DFT results

4H-SiC (space group P63mc), Cl on C's site next to P on Si's site, 4H polytype, charge +1, Cs symmetry, atom: the defect's P, with 3 C and 3 Si as neighbours | r²SCAN | highest single-atom vibrational wavenumber with all other atoms frozen 529 cm-1 | Einstein-oscillator wavenumber ν̃_E for one atom vibrating along its second-stiffest axis in an otherwise rigid lattice 526 cm-1 | Einstein wavenumber along the softest principal axis (all other atoms fixed) 393 cm-1
wurtzite ZnO (space group P63mc), Ag on Zn's site next to Na on Zn's site, charge 0, Cs symmetry, atom: the defect's Na, with 4 O as neighbours | PBEsol at r2SCAN's lattice | highest single-atom vibrational wavenumber with all other atoms frozen 270 cm-1
monoclinic ZrO2 (space group P21/c), interstitial O, charge -2, C1 symmetry, atom: the defect's O, with 3 Zr and 4 O as neighbours | PBEsol at r2SCAN's lattice | Einstein frequency along the stiffest axis (all other atoms fixed, 72-site supercell, single k-point) 538 cm-1
wurtzite aluminum nitride (space group P6$_3$mc), complex formed by a N self-interstitial and Sc substituting for Al, charge 0, Cs symmetry, atom: the defect's N, with 1 N, 2 Al and 1 Sc as neighbours | r²SCAN | highest single-atom vibrational wavenumber with all other atoms frozen 1001 cm-1 | Einstein-oscillator wavenumber ν̃_E for one atom vibrating along its second-stiffest axis in an otherwise rigid lattice 545 cm-1 | Einstein wavenumber along the softest principal axis (all other atoms fixed) 440 cm-1
diamond cubic silicon (space group Fd-3m), complex formed by S on a lattice site and Bi on a lattice site, charge +1, C3v symmetry, atom: the defect's S, with 3 Si as neighbours | RPBE at r2SCAN's lattice | Einstein frequency along the stiffest axis (all other atoms fixed, 64-site supercell, single k-point) 288 cm-1
zinc blende gallium arsenide, complex formed by O substituting for As and Cu substituting for Ga, charge -1, C3v symmetry, atom: the defect's O, with 3 Ga as neighbours | r²SCAN | highest single-atom vibrational wavenumber with all other atoms frozen 388 cm-1 | Einstein-oscillator wavenumber ν̃_E for one atom vibrating along its second-stiffest axis in an otherwise rigid lattice 388 cm-1 | Einstein wavenumber along the softest principal axis (all other atoms fixed) 253 cm-1
wurtzite beryllium oxide, complex formed by the H interstitial and F substituting for O, charge -2, Cs symmetry, atom: the defect's F, with 3 Be as neighbours | r²SCAN | highest single-atom vibrational wavenumber with all other atoms frozen 717 cm-1 | Einstein-oscillator wavenumber ν̃_E for one atom vibrating along its second-stiffest axis in an otherwise rigid lattice 328 cm-1 | Einstein wavenumber along the softest principal axis (all other atoms fixed) 254 cm-1
h-boron nitride (space group P6$_3$/mmc), complex formed by O substituting for N and a N antisite on the B site, at the measured lattice, charge +1, Cs symmetry, atom: the defect's N, with 2 N as neighbours | RPBE | highest single-atom vibrational wavenumber with all other atoms frozen 958 cm-1
HfO$_2$ (hafnia) (space group Pca2$_1$), complex formed by N substituting for O and N substituting for O, charge +4, at a 4-fold site of O, C1 symmetry, atom: one of the defect's two N, with 1 N and 3 Hf as neighbours | r²SCAN | highest single-atom vibrational wavenumber with all other atoms frozen 1542 cm-1 | Einstein-oscillator wavenumber ν̃_E for one atom vibrating along its second-stiffest axis in an otherwise rigid lattice 534 cm-1 | Einstein wavenumber along the softest principal axis (all other atoms fixed) 250 cm-1
α-aluminum oxide, Cl substituting for O, charge +1, C2 symmetry, atom: the defect's Cl, with 4 Al and 2 O as neighbours | HSE06 at r2SCAN's lattice | highest single-atom vibrational wavenumber with all other atoms frozen 479 cm-1
β-gallium(III) oxide (space group C2/m), Li substituting for Ga, charge 0, at a 4-fold site of Ga, Cs symmetry, atom: the defect's Li, with 4 O as neighbours | HSE06 at r2SCAN's lattice | highest single-atom vibrational wavenumber with all other atoms frozen 558 cm-1
α-tin monoxide (space group P4/nmm), complex formed by the H interstitial and N substituting for O, charge 0, C1 but nearly Cs symmetry, atom: the defect's N, with 1 H and 3 Sn as neighbours | r²SCAN | highest single-atom vibrational wavenumber with all other atoms frozen 915 cm-1 | Einstein-oscillator wavenumber ν̃_E for one atom vibrating along its second-stiffest axis in an otherwise rigid lattice 515 cm-1 | Einstein wavenumber along the softest principal axis (all other atoms fixed) 493 cm-1